Simulation summary

formula; symmetry; theory; result
Ti5NbN6; P-3m1; PBE+SOC; density of states within about 0.4 eV of the Fermi energy 0.429 states/eV per atom
NiCo₆Fe₇; P2/m; revPBE; "density of states within about 0.4 eV of the Fermi energy 0.753 states/eV per atom; spin polarisation of the electronic states near the Fermi level -62.38 %; largest local magnetic moment (spin contribution) 2.803 μ_B"
FeMo₄S₈; F4̄3m; DFT (PBEsol); "density of states within about 0.4 eV of the Fermi energy 0.637 states/eV per atom; spin polarisation of the electronic states near the Fermi level -12.77 %; largest local magnetic moment (spin contribution) 3.071 μ_B"
V₂NbTa₅C₈; P2/m; SCAN; density of states within about 0.4 eV of the Fermi energy 0.372 states/eV per atom